{"formula": "a free-standing (111) film of 5 cation layers cut from non-polar orthorhombic (Pbcn) HfO2", "case": "indexed on a 4.9 × 5.7 × 5.2 Å cell, with 4 H2O taken up on each face per 48 Å² cell", "xc": "r2SCAN+rVV10", "remark": "not checked against measurements; some molecules are loosely bound and turn easily; sensitive to the arrangement of H", "average bond length of 2-fold cation-coordinated OH at the termination with the higher vacuum level [angstrom]": 2.14, "atoms-in-molecules (AIM) charge averaged over OH species bonded to 2 cations on the face with the higher-lying vacuum level [e]": -0.69, "mean Bader charge of H2O bound to no cations (at the face with the higher vacuum level) [e]": -0.01, "average cation–H₂O bond length for H₂O coordinated to 1 cation on the higher-vacuum-level face [angstrom]": 2.27, "average partial charge (Bader) on H₂O attached to 1 cation on the face where the vacuum level is higher [e]": 0.02}
{"formula": "freestanding (100)-oriented antipolar Pbca ZrO₂ thin film with a thickness of 6 cation layers", "case": "HF adsorbed on both surfaces at 1 per 27 Å² each, indexed to lattice parameters 10.1, 5.3 and 5.1 Å", "xc": "r2SCAN+rVV10", "remark": "not checked against measurements", "⟨M–OH⟩ bond length for surface OH shared by 2 metal centers [angstrom]": 2.12, "avg. OH Bader charge (at the surface, bound to 2 cations) [e]": -0.65}
{"formula": "vacuum-separated Hf₀.₅Zr₀.₅O₂ (111) slab containing 5 cation layers and constructed from the monoclinic structure (space group P21/c)", "case": "cations ordered in alternating Hf and Zr planes, 6 H₂O per surface, in-plane cell area 49 Å²", "xc": "r2SCAN+rVV10", "remark": "not checked against measurements; some molecules are loosely bound and turn easily; sensitive to the arrangement of H", "average bond length of 2-fold cation-coordinated OH at the termination with the higher vacuum level [angstrom]": 2.13, "atoms-in-molecules (AIM) charge averaged over OH species bonded to 2 cations on the face with the higher-lying vacuum level [e]": -0.69, "mean Bader charge of H2O bound to no cations (at the face with the higher vacuum level) [e]": 0.00, "average cation–H₂O bond length for H₂O coordinated to 1 cation on the higher-vacuum-level face [angstrom]": 2.34, "average partial charge (Bader) on H₂O attached to 1 cation on the face where the vacuum level is higher [e]": 0.00}